DFT results

DFT-LDA gives Cd substituting for In (site 3 of 3) in In3GaSe4 (P-1) (1 in 12) (remark: doubtful: it includes the strain energy of another functional's geometry) a substitution energy E_sub of 0.66 eV.

DFT (PBEsol) predicts that Ni substituting for Pt in YPt2Cu (P4/mmm) (1 in 16) has a substitution energy E_sub of 1.23 eV.

r²SCAN+D3(BJ)-ATM predicts that Ga substituting for B in Hf2Ru6B (Fm-3m) (1 in 4) has a substitution energy E_sub of 3.12 eV.

r²SCAN+rVV10 predicts that a Pb-on-Ge substitution in Fe6BGe2 (P-62m) (1 in 6) (remark: doubtful: it includes the strain energy of another functional's geometry) has a substitution energy E_sub of 2.44 eV.

MACE-MPA-0 (machine-learned potential) gives Sn substituting for Ni in Ni3N (P6322) (1 in 18) a substitution energy E_sub of 1.11 eV.

GAM predicts that a Ti-on-Mo substitution in MoN (molybdenum mononitride) (P3m1) (1 in 18) (remark: doubtful: it includes the strain energy of another functional's geometry) has a substitution energy E_sub of -3.18 eV.

hybrid DFT (HSE06) gives Hf substituting for Ti in Ti2RuAu (P4/mmm) (1 in 16) (remark: doubtful: the cells may differ in a second way, such as a distortion that only some of them made, so their differences needn't come from the stated change) a substitution energy E_sub of -0.25 eV.

r²SCAN-L predicts that a Br-on-S substitution in Hf2TiSSe5 (P3m1) (1 in 4) (remark: doubtful: it includes the strain energy of another functional's geometry) has a substitution energy E_sub of 0.57 eV.

DFT (PBEsol) predicts that a Cd-on-Ag substitution (site 1 of 2) in Rb2Ag2GeS4 (C2/c) (1 in 8) has a substitution energy E_sub of 0.51 eV.

hybrid DFT (HSE06) gives a Ta-on-Zn substitution in InGaZnO4 (IGZO) (R3m) (1 in 4) (remark: doubtful) a substitution energy E_sub of 1.80 eV.

PET-MAD-S 1.6 (machine-learned potential) predicts that a Pb-on-Sb substitution in SbAsS3 (Pnma) (1 in 8) (remark: doubtful: it includes the strain energy of another functional's geometry) has a substitution energy E_sub of -0.56 eV.

r²SCAN-L gives a C-on-Si substitution in beta-tungsten disilicide (1 in 18) (remark: doubtful: it includes the strain energy of another functional's geometry) a substitution energy E_sub of 3.36 eV.

hybrid DFT (HSE06) predicts that a P-on-Ge substitution in GeAs2Te4 (R-3m) (1 in 4) (remark: doubtful: it includes the strain energy of another functional's geometry) has a substitution energy E_sub of 1.13 eV.

r²SCAN+rVV10 gives Au substituting for Al (site 1 of 2) in SrAl4O7 (C2/c) (1 in 8) a substitution energy E_sub of 9.62 eV.

hybrid DFT (HSE06) gives a Te-on-P substitution (site 2 of 3) in La2Pd3AuP4 (lanthanum palladium gold phosphide) (C222) (1 in 12) (remark: doubtful: it includes the strain energy of another functional's geometry) a substitution energy E_sub of 1.23 eV.

MACE-MPA-0 (machine-learned potential) predicts that an O-on-N substitution in HfN (hafnium mononitride) (P6_3/mmc) (1 in 24) has a substitution energy E_sub of -1.52 eV.